With r2SCAN+rVV10, we obtain for a single Mo adatom at a close-packed step on Mo(110) with Ge in every other edge site (remark: the adatom is metastable, as it's lower once it enters or rearranges the surface; the slab's magnetism may be an artefact; the added element's arrangement is assumed) a nearest-neighbor Mo distance at the step foot of 2.34 angstrom, a Bader charge at the step's foot of -0.04 e and an unsigned Hirshfeld atomic spin moment at the foot of the step of 0.01 Bohr magnetons. Calculations on a single F adatom on bare β-Mo2N(001) with rev-vdW-DF2 yield a nearest-neighbor Mo distance at the saddle point of the minimum-barrier hop of 2.06 angstrom, a Δz from the clean surface's topmost atom, at the saddle point of the hop with the lowest activation energy of 1.40 angstrom, a Bader charge at the saddle point for the most favorable hop of -0.71 e and a magnitude of the adatom's Hirshfeld spin moment at the transition state of the lowest-barrier hop of 0.00 Bohr magnetons.